First-principles data

Crystal, Symmetry, Functional, Volume-normalised absorption cross-section of a small spherical particle in water over 400–700 nm [μm²/μm³], Volume-normalised absorption cross-section of a small spherical particle in water over 700–1350 nm [μm²/μm³]
tetragonal Co1 Fe2 Rh1, #123, DFT (r2SCAN), 11, 6.4
tetragonal Ag4 Ba2 Ga1 Zn3, #115, DFT (r2SCAN), 23, 4.0
tetragonal Mg1 Pt5 Si1, #123, DFT (r2SCAN), 12, 4.6
rhombohedral Al10 Ca7, #166, DFT (r2SCAN), 17, 5.3
Y6CSe2S3, C2/m, DFT (r2SCAN), 30, 12
HoIr, Pm-3m, DFT (r2SCAN), 25, 3.9
orthorhombic Cu1 Ge4 Y2, #38, DFT (r2SCAN), 14, 4.6
hexagonal As1 Nb3 S3, #176, DFT (r2SCAN), 15, 6.3
tetragonal Ag4 Sn2 Sr1, #136, DFT (r2SCAN), 21, 5.8
Mn3Ir, P4/mmm, DFT (r2SCAN), 11, 4.6
tetragonal Au1 Ga4 Mg5, #123, DFT (r2SCAN), 11, 0.67
Ag12Ga3Sn, P4/mmm, DFT (r2SCAN), 25, 1.3
tetragonal As3 Ba1 Ni4, #123, DFT (r2SCAN), 27, 6.5
monoclinic S4 Ta1 Zr1, #10, r²SCAN+rVV10, 16, 8.7
Sr2Ni3CuAs4, P-4m2, DFT (r2SCAN), 24, 7.7
tetragonal Mg5 Rb2 Tl3, #139, DFT (r2SCAN), 16, 4.9
monoclinic B2 La3 N3, #10, DFT (r2SCAN), 19, 11
tetragonal Mg4 Sc1, #139, DFT (r2SCAN), 11, 3.5
orthorhombic ordered Hf₀.₅Ti₀.₅, #63, DFT (r2SCAN), 14, 3.7
Pt3Ga2Bi, Cmcm, DFT (r2SCAN), 17, 4.7
Sc2Rh4ZnIn, P4/mmm, DFT (r2SCAN), 17, 4.9
Sc6GaS5, C2/m, DFT (r2SCAN), 29, 12
orthorhombic P1 Sc2 Zn1, #38, DFT (r2SCAN), 14, 10
hexagonal Ge2 Mn1 Ti6, #189, DFT (r2SCAN), 14, 4.7
tetragonal Ir4 Pd1 Y5, #123, DFT (r2SCAN), 26, 4.4
tetragonal Rh1 Ti4 Zn1, #123, DFT (r2SCAN), 14, 4.0
monoclinic Ge1 S3 Si2 Y6, #12, DFT (r2SCAN), 17, 7.7
YHgTl, P-3m1, DFT (r2SCAN), 12, 2.7
Sr2Pd6CuGe, C2/m, DFT (r2SCAN), 18, 5.8
tetragonal La3 Zn1, #123, DFT (r2SCAN), 16, 4.4
BaCuAlGe2, I-4m2, DFT (r2SCAN), 13, 5.3
tetragonal C1 Co1 La2 Ni1, #123, DFT (r2SCAN), 19, 5.0